First-principles data

Calculations on the gas-phase reaction TaF5 + H2 → TaHF4 + HF with transition-state theory on ωB97M(2)//PBE0-D3(BJ) (remark: not checked against measurements; the saddle lies below the separated products) yield a log10 of the reaction frequency per molecule (s⁻¹) in 100 Pa of co-reactant at 200 °C of -12.2, a log10 of the reaction frequency per molecule (s⁻¹) in 100 Pa of co-reactant at 300 °C of -9.4 and a log10 of the reaction frequency per molecule (s⁻¹) in 100 Pa of co-reactant at 400 °C of -7.3.